DFT results

Crystal  Space group  System  Method  Near-Fermi-level density of states (DOS, window half-width ≈ 0.4 eV) [states/eV per atom]
Sc3ZrGe2C2  P3m1  Ti dopant on a Sc site (Ti_{Sc}) (site 1 of 3), 1 in 12  DFT (r2SCAN)  0.250
Zr2S  P63/mmc  Mo dopant on a Zr site (Mo_{Zr}), 1 in 16  DFT (r2SCAN)  0.610